Formula & Space group & Case & Theory & Result \\
\hline
wurtzite-stannite Cu$_{2}$CdSiS$_{4}$ & - & Cl$_\text{i}$ center & r2SCAN, against HSE06's band edges & donor level below the CBM 1.42 eV; E$_{A}$ − E$_{V}$ 0.91 eV; depth ΔE of the deepest defect level from the closer of E$_{c}$ and E$_{v}$ 0.91 eV \\
Y$_{3}$TaN$_{4}$ & Cmmm, #65 & - & DFT-PBEsol & magnetization M 0.00 μB per atom \\
MgHg2Se3 & Imm2 & - & r2SCAN+rVV10 & calculated density 6.56 g/cm3; energy above the lowest-energy combination of other phases 36 meV per atom; crystal binding energy relative to isolated atoms 2.52 eV atom⁻¹ \\
Lu$_{24}$Cu$_{7}$FeO$_{48}$ & P$\bar{1}$, #2 & - & r2SCAN+U & E$_{f}$ -3.13 eV atom⁻¹ \\
Ca$_{5}$Ga$_{6}$O$_{14}$ & Cmc2$_{1}$, #36 & - & derived from the study of a defect (r2SCAN, against HSE06's band edges), and from the study of self-trapping (r2SCAN, with the carrier's self-interaction removed) & hole-to-proton replacement energy -1.41 eV \\
MnFe2Ge3 & Cmmm & dilute Sn solute & DFT-r2SCAN & solution energy of Sn 0.36 eV; heat of solution of tin at its solubility limit 0.36 eV; Sn solute misfit volume ΔV 7.2 Å³ \\
BaNb$_{4}$O$_{11}$ & P6$_{3}$22, #182 & - & DFT-HSE06 & E$_{f}$ -2.84 eV atom⁻¹ \\
Cu$_{72}$TlSi$_{23}$ & P$\bar{6}$m2, #187 & no spin & DFT-r2SCAN & E$_{f}$ -0.04 eV atom⁻¹ \\
Ca$_{2}$Rh$_{12}$Sb$_{7}$ & P$\bar{6}$, #174 & - & DFT-r2SCAN & modulus of rigidity (G) 37 GPa; modulus of elasticity 103 GPa \\
BaBi2Ta2O9 & Cmc21 & - & DFT-HSE06 & calculated minimum direct energy gap 3.80 eV \\
FeCo$_{4}$Al & C2/m, #12 & - & r2SCAN+rVV10 & magnetization M 1.61 μB per atom \\
barium antimonate & P$\bar{3}$1m, #162 & - & DFT-HSE06 & E$_{f}$ -1.93 eV atom⁻¹ \\
Sb$_{3}$AsTe$_{6}$ & P2$_{1}$/m, #11 & - & r2SCAN+D4 & interlayer slip barrier per unit area 18.41 meV/Å^2; barrier height for layer gliding (at the higher-barrier gap where there are two) 18.41 meV/Å^2 \\
Sc$_{5}$Ga$_{2}$Sb & Cmcm, #63 & (011) facet & r2SCAN+rVV10 & γ$_{surf}$ 1.49 J m⁻² \\
BaAu$_{2}$SiSe$_{4}$ & C222$_{1}$, #20 & - & r2SCANh & E$_{f}$ -0.91 eV atom⁻¹ \\
CaZn$_{11}$ & I4$_{1}$/amd, #141 & (312) facet & DFT-r2SCAN & γ$_{surf}$ 1.14 J m⁻² \\